Computed values

formula	space group	theory	result
monoclinic Na₂TiTe₃O₁₂	C2/m	r²SCAN	average Bader volume per Na atom 9.6 Å3; average Bader volume per Ti atom 6.7 Å3; average Bader volume per Te atom 8.4 Å3; average Bader volume per O atom 15.0 Å3
orthorhombic Pd₄Cu₄Au₃	Immm	r²SCAN	average Bader volume per Pd atom 15.4 Å3; average Bader volume per Cu atom 11.3 Å3; average Bader volume per Au atom 17.4 Å3
trigonal Y₂Pd₁₂Sn₇	P-3	r²SCAN	average Bader volume per Y atom 16.8 Å3; average Bader volume per Pd atom 19.6 Å3; average Bader volume per Sn atom 18.9 Å3
La3Rh	Pnma	r²SCAN	average Bader volume per La atom 31.8 Å3; average Bader volume per Rh atom 31.4 Å3
HfTi3CN3	Pm-3m	r²SCAN	average Bader volume per Hf atom 10.1 Å3; average Bader volume per Ti atom 8.0 Å3; average Bader volume per C atom 13.2 Å3; average Bader volume per N atom 11.5 Å3
Ag3AuS2	I4132	r²SCAN	average Bader volume per Ag atom 17.9 Å3; average Bader volume per Au atom 21.0 Å3; average Bader volume per S atom 21.0 Å3
rhombohedral Zr₂(PO₄)₃	R-3c	r²SCAN	average Bader volume per Zr atom 10.0 Å3; average Bader volume per P atom 2.8 Å3; average Bader volume per O atom 17.3 Å3
tetragonal Sr₁₁Ir₄O₂₄	I4₁/a	r²SCAN	average Bader volume per Sr atom 16.1 Å3; average Bader volume per Ir atom 10.2 Å3; average Bader volume per O atom 13.8 Å3
hexagonal MgRh₆Sb₄	P-6m2	r²SCAN	average Bader volume per Mg atom 7.1 Å3; average Bader volume per Rh atom 18.4 Å3; average Bader volume per Sb atom 19.4 Å3
tetragonal Ba₃RuO₇	P4/mbm	r²SCAN	average Bader volume per Ba atom 22.9 Å3; average Bader volume per Ru atom 8.3 Å3; average Bader volume per O atom 13.5 Å3
tetragonal LaAl₄	I4/mmm	r²SCAN	average Bader volume per La atom 24.0 Å3; average Bader volume per Al atom 20.5 Å3
Na3YPu2Te6	C2/m	r2SCAN+rVV10	average Bader volume per Na atom 10.2 Å3; average Bader volume per Y atom 16.5 Å3; average Bader volume per Pu atom 23.2 Å3; average Bader volume per Te atom 48.5 Å3
C12H19O4P	P21	r2SCAN+rVV10	average Bader volume per C atom 9.8 Å3; average Bader volume per H atom 6.5 Å3; average Bader volume per P atom 2.8 Å3; average Bader volume per O atom 16.7 Å3
trigonal HgGaSCl	P3m1	r2SCAN+rVV10	average Bader volume per Hg atom 35.3 Å3; average Bader volume per Ga atom 11.8 Å3; average Bader volume per S atom 26.3 Å3; average Bader volume per Cl atom 28.6 Å3
Rb2ZrO3	Cmcm	r²SCAN	average Bader volume per Rb atom 25.7 Å3; average Bader volume per Zr atom 11.6 Å3; average Bader volume per O atom 18.1 Å3
monoclinic ScMg₂Pd₂Zn₂	C2/m	r²SCAN	average Bader volume per Sc atom 10.9 Å3; average Bader volume per Mg atom 6.1 Å3; average Bader volume per Pd atom 26.0 Å3; average Bader volume per Zn atom 20.7 Å3